Simulation summary

SrCaGe(100) slab [P4/nmm], 12.2 Å film
functional: GW (G0W0 from r2SCAN)
calculated VBM–CBM gap: 0.61 eV

LuBiO3(11-20) slab [R3c], 8.8 Å film
functional: r2SCAN+D4
calculated VBM–CBM gap: 2.64 eV